Simulation summary

## substrate-free ZrO₂ film 8 cation layers thick, cut parallel to the (110) plane of the monoclinic P21/c crystal, εxx = εyy = +1.5%, clean slab
one-shot HSE06 on r²SCAN+rVV10 orbitals and geometries results
remark: not checked against measurements
E_surf (mean of both faces, relative to the equally strained crystal): 1.33 J/m²
formation energy from unstrained monoclinic (P21/c) bulk: 427.0 meV per cation
energy of the equally strained parent crystal relative to the unstrained bulk monoclinic (P21/c) phase: 13.9 meV per cation

## ZB indium phosphide, Ir at the In position (IrIn), N↑ − N↓ equivalent to 2 μB at q = 0 and 3 μB at q = -1
r²SCAN results
remark: the spin is unsure; from an extrapolated curve; such barriers missed their lab check, and real ones can be far lower
classical barrier for hole capture at charge state -1 (configuration-coordinate diagram): 1.26 eV

## amorphous oxide of Ga and Zn in the atomic ratio 1:1, Zn atom (bonded to 4 O; 3.39 Å from the defect) at an O vacancy holding one H (charge -1; as H on metal; the missing O was bonded to 3 Ga; nearest metals Ga at 1.8 Å, Ga at 1.9 Å, Ga at 2.3 Å, Zn at 3.1 Å and Zn at 3.2 Å)
HSE06 on r²SCAN geometries results
remark: such values missed their lab check; a learned potential made the glass; metals trap two of the electrons, and in HSE06 such forms are almost never as stable as charge +1
⁶⁷Zn quadrupolar coupling constant C_Q: 10.7 MHz

## reaction (Cp)* → CHCHCHCHCH* on Si-terminated MnP-type RhSi(011) (axes b < a < c)
rev-vdW-DF2 results
remark: not checked against measurements
ΔrE for separately adsorbed species: 0.46 eV